Simulation summary

Experimentally, undoped Cu2HgGeS4 (high-temperature orthorhombic, Pmn21) has a band gap of 1.6 eV.
Q: What does SCAN0 give for a Se dopant on a Ge site in stannite-type Cu2HgGeS4 (1 in every 5 substituted)?
A: The calculated widest gap in the density of states around EF is 1.985 eV and the calculated E_gap (HOMO-LUMO) is 1.985 eV.